First-principles data

Bi1 O6 Rb2 Ta1 (space group R-3m) by DFT (r2SCAN) -> density 7.80 g/cm³, energy above competing phases 58 meV/atom, cohesive energy 4.88 eV/atom
Tl4WO5 (space group Pc) by DFT (r2SCAN) -> density 7.06 g/cm³, energy above competing phases 43 meV/atom, cohesive energy 4.44 eV/atom
chromium disilicide (CrSi2) (space group I4/mmm) by DFT (PBE) -> density 5.02 g/cm³, cohesive energy 4.78 eV/atom, states at Fermi level 0.09 per eV per atom [experiment: CrSi2 (C40, P6222): density 5 g/cm³ (pycnometry)]
In1 Mg1 Ni1 Rh1 (space group F-43m) by DFT (r2SCAN) -> density 8.30 g/cm³, cohesive energy 3.94 eV/atom, states at Fermi level 0.44 per eV per atom